First-principles data

crystal	case	theory	remark	result
isolated neutral Cd–Os diatomic system	lowest-energy state found, zero impact parameter, as a function of c.m. collision energy	scalar-relativistic MP2	not checked against measurements	distance of closest approach at 300 eV 0.982 angstrom
isolated neutral C–Ar diatomic system	lowest-energy state found, zero impact parameter, as a function of c.m. collision energy	scalar-relativistic CCSD(T)	not checked against measurements	distance of closest approach at 1 eV 1.828 angstrom; distance of closest approach at 3 eV 1.506 angstrom; distance of closest approach at 10 eV 1.208 angstrom; distance of closest approach at 30 eV 0.979 angstrom; distance of closest approach at 100 eV 0.743 angstrom; distance of closest approach at 300 eV 0.510 angstrom
isolated neutral B–Re diatomic system	lowest-energy state found, zero impact parameter, as a function of c.m. collision energy	scalar-relativistic r2SCAN	not checked against measurements	distance of closest approach at 1000 eV 0.4168 angstrom; distance of closest approach at 3000 eV 0.2723 angstrom
isolated neutral Be–Ga diatomic system	lowest-energy state found, zero impact parameter, as a function of c.m. collision energy	scalar-relativistic MP2	not checked against measurements	distance of closest approach at 1 eV 1.795 angstrom; distance of closest approach at 3 eV 1.549 angstrom; distance of closest approach at 10 eV 1.256 angstrom; distance of closest approach at 30 eV 0.964 angstrom; distance of closest approach at 100 eV 0.692 angstrom; distance of closest approach at 300 eV 0.4924 angstrom
isolated neutral Ti–Lu diatomic system	lowest-energy state found, zero impact parameter, as a function of c.m. collision energy	scalar-relativistic r2SCAN	not checked against measurements	distance of closest approach at 300 eV 0.831 angstrom; distance of closest approach at 1000 eV 0.611 angstrom; distance of closest approach at 3000 eV 0.4387 angstrom
an isolated pair of neutral Mg and Pd atoms	lowest electronic state found, head-on collision, by centre-of-mass energy	scalar-relativistic CCSD(T)	not checked against measurements	distance of closest approach at 3000 eV 0.3407 angstrom
isolated neutral V–Ga diatomic system	lowest-energy state found, zero impact parameter, as a function of c.m. collision energy	scalar-relativistic MP2	not checked against measurements; far from CCSD(T), as second order isn't enough	distance of closest approach at 3 eV 1.741 angstrom
isolated neutral Ge–Hf diatomic system	lowest-energy state found, zero impact parameter, as a function of c.m. collision energy	scalar-relativistic LDA	not checked against measurements	distance of closest approach at 300 eV 0.883 angstrom; distance of closest approach at 1000 eV 0.660 angstrom; distance of closest approach at 3000 eV 0.4849 angstrom
an isolated pair of neutral Ru and In atoms	lowest electronic state found, head-on collision, by centre-of-mass energy	scalar-relativistic MP2	not checked against measurements; less sure, as one determinant describes the pair poorly	distance of closest approach at 10 eV 1.691 angstrom; distance of closest approach at 30 eV 1.474 angstrom
isolated neutral Cr–La diatomic system	lowest-energy state found, zero impact parameter, as a function of c.m. collision energy	scalar-relativistic Hartree-Fock	not checked against measurements	distance of closest approach at 3000 eV 0.4428 angstrom
isolated neutral Cs–W diatomic system	lowest-energy state found, zero impact parameter, as a function of c.m. collision energy	scalar-relativistic PBE0	not checked against measurements; lacks spin-orbit coupling, which matters here	distance of closest approach at 1 eV 2.335 angstrom; distance of closest approach at 3 eV 2.134 angstrom; distance of closest approach at 10 eV 1.857 angstrom; distance of closest approach at 30 eV 1.587 angstrom; distance of closest approach at 100 eV 1.285 angstrom
isolated neutral Cu–Ru diatomic system	lowest-energy state found, zero impact parameter, as a function of c.m. collision energy	scalar-relativistic MP2	not checked against measurements; less sure, as one determinant describes the pair poorly	distance of closest approach at 10 eV 1.509 angstrom; distance of closest approach at 30 eV 1.285 angstrom; distance of closest approach at 100 eV 1.041 angstrom
isolated neutral Be–Cl diatomic system	lowest-energy state found, zero impact parameter, as a function of c.m. collision energy	scalar-relativistic ωB97M-V	not checked against measurements	distance of closest approach at 1000 eV 0.2646 angstrom; distance of closest approach at 3000 eV 0.1424 angstrom
an isolated pair of neutral Mo and In atoms	lowest electronic state found, head-on collision, by centre-of-mass energy	scalar-relativistic PBE0	not checked against measurements	distance of closest approach at 1000 eV 0.699 angstrom; distance of closest approach at 3000 eV 0.4979 angstrom
an isolated pair of neutral Ti and Br atoms	lowest electronic state found, head-on collision, by centre-of-mass energy	scalar-relativistic CCSD(T)	not checked against measurements	distance of closest approach at 1 eV 1.779 angstrom; distance of closest approach at 3 eV 1.706 angstrom; distance of closest approach at 10 eV 1.547 angstrom; distance of closest approach at 30 eV 1.328 angstrom; distance of closest approach at 100 eV 1.045 angstrom; distance of closest approach at 300 eV 0.795 angstrom
isolated neutral He–Be diatomic system	lowest-energy state found, zero impact parameter, as a function of c.m. collision energy	scalar-relativistic CCSD(T)	not checked against measurements	distance of closest approach at 1000 eV 0.0790 angstrom
isolated neutral V–Sb diatomic system	lowest-energy state found, zero impact parameter, as a function of c.m. collision energy	scalar-relativistic PBE0	not checked against measurements	distance of closest approach at 1000 eV 0.610 angstrom; distance of closest approach at 3000 eV 0.4277 angstrom
an isolated pair of neutral Rb and Sb atoms	lowest electronic state found, head-on collision, by centre-of-mass energy	scalar-relativistic LDA	not checked against measurements	distance of closest approach at 1 eV 2.338 angstrom; distance of closest approach at 3 eV 2.108 angstrom; distance of closest approach at 10 eV 1.820 angstrom; distance of closest approach at 30 eV 1.535 angstrom; distance of closest approach at 100 eV 1.215 angstrom; distance of closest approach at 300 eV 0.939 angstrom
isolated neutral Nb–Lu diatomic system	lowest-energy state found, zero impact parameter, as a function of c.m. collision energy	scalar-relativistic Hartree-Fock	not checked against measurements	distance of closest approach at 3000 eV 0.516 angstrom
isolated neutral Li–Bi diatomic system	lowest-energy state found, zero impact parameter, as a function of c.m. collision energy	scalar-relativistic LDA	not checked against measurements	distance of closest approach at 300 eV 0.571 angstrom; distance of closest approach at 1000 eV 0.3691 angstrom; distance of closest approach at 3000 eV 0.2299 angstrom
an isolated pair of neutral Xe atoms	lowest electronic state found, head-on collision, by centre-of-mass energy	scalar-relativistic PBE0	the same calculation in r2SCAN missed its lab check on noble gases' repulsion below 80 eV	distance of closest approach at 1 eV 2.996 angstrom; distance of closest approach at 3 eV 2.628 angstrom; distance of closest approach at 10 eV 2.200 angstrom; distance of closest approach at 30 eV 1.798 angstrom; distance of closest approach at 100 eV 1.375 angstrom; distance of closest approach at 300 eV 1.047 angstrom
isolated neutral S–Bi diatomic system	lowest-energy state found, zero impact parameter, as a function of c.m. collision energy	scalar-relativistic Hartree-Fock	not checked against measurements; lacks spin-orbit coupling, which matters here	distance of closest approach at 1 eV 1.985 angstrom; distance of closest approach at 3 eV 1.869 angstrom; distance of closest approach at 10 eV 1.673 angstrom; distance of closest approach at 30 eV 1.437 angstrom; distance of closest approach at 100 eV 1.132 angstrom
an isolated pair of neutral Cd and Ba atoms	lowest electronic state found, head-on collision, by centre-of-mass energy	scalar-relativistic r2SCAN	not checked against measurements	distance of closest approach at 1000 eV 0.734 angstrom; distance of closest approach at 3000 eV 0.530 angstrom
an isolated pair of neutral O and Tl atoms	lowest electronic state found, head-on collision, by centre-of-mass energy	scalar-relativistic CCSD(T)	not checked against measurements; lacks spin-orbit coupling, which matters here	distance of closest approach at 1 eV 1.548 angstrom; distance of closest approach at 3 eV 1.486 angstrom; distance of closest approach at 10 eV 1.355 angstrom; distance of closest approach at 30 eV 1.178 angstrom; distance of closest approach at 100 eV 0.939 angstrom; distance of closest approach at 300 eV 0.717 angstrom
isolated neutral Zn–Ge diatomic system	lowest-energy state found, zero impact parameter, as a function of c.m. collision energy	scalar-relativistic ωB97M-V	not checked against measurements	distance of closest approach at 1000 eV 0.569 angstrom; distance of closest approach at 3000 eV 0.3963 angstrom
isolated neutral Ca–Se diatomic system	lowest-energy state found, zero impact parameter, as a function of c.m. collision energy	scalar-relativistic LDA	not checked against measurements	distance of closest approach at 1 eV 1.797 angstrom; distance of closest approach at 3 eV 1.726 angstrom; distance of closest approach at 10 eV 1.563 angstrom; distance of closest approach at 30 eV 1.318 angstrom; distance of closest approach at 100 eV 1.035 angstrom; distance of closest approach at 300 eV 0.776 angstrom
isolated neutral H–Ga diatomic system	lowest-energy state found, zero impact parameter, as a function of c.m. collision energy	scalar-relativistic r2SCAN	not checked against measurements	distance of closest approach at 1 eV 1.092 angstrom; distance of closest approach at 3 eV 1.014 angstrom; distance of closest approach at 10 eV 0.855 angstrom; distance of closest approach at 30 eV 0.655 angstrom; distance of closest approach at 100 eV 0.4354 angstrom; distance of closest approach at 300 eV 0.2862 angstrom
an isolated pair of neutral Na and Sr atoms	lowest electronic state found, head-on collision, by centre-of-mass energy	scalar-relativistic Hartree-Fock	not checked against measurements	distance of closest approach at 1 eV 2.802 angstrom; distance of closest approach at 3 eV 2.214 angstrom; distance of closest approach at 10 eV 1.674 angstrom; distance of closest approach at 30 eV 1.317 angstrom; distance of closest approach at 100 eV 0.957 angstrom; distance of closest approach at 300 eV 0.702 angstrom
isolated neutral Sc–Sn diatomic system	lowest-energy state found, zero impact parameter, as a function of c.m. collision energy	scalar-relativistic MP2	not checked against measurements	distance of closest approach at 1 eV 2.073 angstrom; distance of closest approach at 3 eV 1.903 angstrom; distance of closest approach at 10 eV 1.678 angstrom; distance of closest approach at 30 eV 1.424 angstrom; distance of closest approach at 100 eV 1.122 angstrom; distance of closest approach at 300 eV 0.846 angstrom
homonuclear pair of neutral chromium atoms in isolation	lowest-energy state found, zero impact parameter, as a function of c.m. collision energy	scalar-relativistic LDA	not checked against measurements	distance of closest approach at 1000 eV 0.506 angstrom; distance of closest approach at 3000 eV 0.3411 angstrom
an isolated pair of neutral Mg and Ti atoms	lowest electronic state found, head-on collision, by centre-of-mass energy	scalar-relativistic r2SCAN	not checked against measurements; r2SCAN's free Ti atom has a configuration that isn't the lowest in CCSD(T)	distance of closest approach at 1 eV 2.125 angstrom; distance of closest approach at 3 eV 1.861 angstrom; distance of closest approach at 10 eV 1.499 angstrom; distance of closest approach at 30 eV 1.195 angstrom; distance of closest approach at 100 eV 0.904 angstrom
an isolated pair of neutral Te and Ba atoms	lowest electronic state found, head-on collision, by centre-of-mass energy	scalar-relativistic MP2	not checked against measurements	distance of closest approach at 1000 eV 0.751 angstrom; distance of closest approach at 3000 eV 0.538 angstrom